DFT results

cubic perovskite barium stannate, silver incorporated on the tin sublattice, 1 in 7
functional: r2SCAN+D3(BJ)-ATM
M_tot per cell: 1 μB
largest local spin magnetic moment μ_spin: 0.387 μB